Within DFT (r2SCAN), the substitutional-interstitial Ni-O pair (Ni on the Ru site) in Ru (P6$_{3}$/mmc) (96-site supercell, 1.75 Å apart, sharing no host neighbours, O beside 3 Ru) is found to have a nearest O–Ru separation of 1.92 angstrom.